Computed values

Hf4O (space group Fdd2), (110) surface, 14.9 Å film
functional: HISS
remark: doubtful: it includes the strain energy of another functional's geometry
γ_surf: 2.4 J/m^2

PtAg5 (space group #189), (10-10) slab, 12.8-Å-thick slab
functional: PET-OMAD-S (machine-learned potential)
γ_surf: 1.2 J/m^2

platinum monoboride (PtB) (space group #139), (100) slab, 5.7-Å-thick slab
functional: DFT (PBEsol)
γ_surf: 2.2 J/m^2

Mg2YCu2Ge2 (space group #166), (11-20) slab, 8.4-Å-thick slab
functional: MACE-MPA-0 (machine-learned potential)
γ_surf: 1.0 J/m^2

HfTaCN (space group R-3m), (11-20) surface, 4.8 Å film
functional: HISS
remark: doubtful: it includes the strain energy of another functional's geometry
γ_surf: 3.5 J/m^2

In2GaAs3 (space group #36), (100) slab, 8.2-Å-thick slab
functional: DFT (r2SCAN)
γ_surf: 0.5 J/m^2

Tl2HfSe3 (space group P21/m), (010) surface, 4.0 Å film
functional: DFT (r2SCAN)
γ_surf: 0.3 J/m^2

Au3Ag (space group #187), (11-20) slab, 4.3-Å-thick slab
functional: DFT (r2SCAN)
γ_surf: 1.1 J/m^2